Computed values

DFT-r2SCAN run on Al2In4PAs5 (P3m1) finished: hole mass (harmonic mean over directions) = 0.175 m_e
revTPSS run on Mg2Cd4SeSTe4 (Cm) finished: hole mass (harmonic mean over directions) = 0.256 m_e
DFT-r2SCAN run on ordered Sc0.2In0.6Ga0.2N (R3m) finished: hole mass (harmonic mean over directions) = 0.573 m_e
DFT-r2SCAN run on BiNaSeTe (R3m) (remark: doubtful) finished: hole mass (harmonic mean over directions) = 0.610 m_e
vdW-DF3-opt2 run on Pb2TeBr2 (R-3m) finished: hole mass (harmonic mean over directions) = 0.681 m_e, shear modulus (Hill average) = 10.99 GPa, Young's modulus (Hill average) = 28.20 GPa, elastic constant C11 = 44.72 GPa, elastic constant C12 = 13.86 GPa
mBEEF run on RuAs4 (P-1) finished: hole mass (harmonic mean over directions) = 0.487 m_e
DFT-r2SCAN run on Zn2MgSSe2 (Cmc2_1) finished: hole mass (harmonic mean over directions) = 0.467 m_e
DFT-r2SCAN run on NaCdSb (P4/nmm) finished: hole mass (harmonic mean over directions) = 0.175 m_e
DFT-PBEsol run on Zn4CaS4Se (R3m) finished: hole mass (harmonic mean over directions) = 0.414 m_e
HLE16 run on ordered ZnSn0.5Ge0.5O3 (R3) finished: hole mass (harmonic mean over directions) = 3.701 m_e
AM05 run on LiZrIrSn (F-43m) finished: hole mass (harmonic mean over directions) = 0.658 m_e, shear modulus (Hill average) = 80.45 GPa, Young's modulus (Hill average) = 205.2 GPa, elastic constant C11 = 223.4 GPa, elastic constant C12 = 116.9 GPa
GAM run on ZnSiN2 (I-42d) finished: hole mass (harmonic mean over directions) = 1.271 m_e
DFT-r2SCAN run on YSeCl (F-43m) (remark: doubtful) finished: hole mass (harmonic mean over directions) = 0.709 m_e
DFT (LDA) run on barium metaphosphate (P-31m) (remark: doubtful) finished: hole mass (harmonic mean over directions) = 8.266 m_e
vdW-DF run on Ca6GeO8 (Fm-3m) (remark: doubtful) finished: hole mass (harmonic mean over directions) = 1.462 m_e
r2SCAN+SOC run on ZnMg5S2Te4 (P3m1) finished: hole mass (harmonic mean over directions) = 0.430 m_e